DFT (PBEsol) run on tetragonal AlAg2 in I4/mmm finished: mean atomic volume = 16.0 A^3/atom